Within MGGAC, Mn2PtPdNi2 (No. 123) (pressure: 6 GPa) is found to have a net spin moment of 1.66 Bohr magnetons per atom.
Cr8Co6PdPt (No. 10) (lattice fixed to that of Ti8Co6PdPt) was studied in r²SCAN, where its net spin moment equals 1.68 Bohr magnetons per atom.
Within MGGAC, MnAu6Ag2 (C2/m) is found to have a net spin moment of 0.50 Bohr magnetons per atom.
Within r²SCAN, BeFe2Si (No. 225) (lattice fixed to that of CoFe2Si) is found to have a net spin moment of 1.03 Bohr magnetons per atom.
Within DFT-LDA, VSnS3Se (No. 156) is found to have a net spin moment of 0.08 Bohr magnetons per atom.
TiZr2CrN4 (No. 160) was studied in HSE, where its net spin moment equals 0.25 Bohr magnetons per atom.
Within TM, D019 Fe3Ga (P63/mmc) is found to have a net spin moment of 1.66 Bohr magnetons per atom.
ScVTa2O8 (No. 3) ((001)-plane biaxial strain: +3%) was studied in WC, where its net spin moment equals 0.17 Bohr magnetons per atom.